{"formula": "VWSi4", "sg": "Cmmm", "case": "(010) surface, 7.8 Å film", "xc": "r2SCAN+rVV10", "density of states within about 0.2 eV of the Fermi level [states/eV per atom]": 0.602}
{"formula": "NiPd", "case": "(110) film, about 8 Å thick ({100} on the underlying cubic axes), with Co for the outermost Ni", "xc": "GGA-PBEsol", "work function [eV]": 5.00}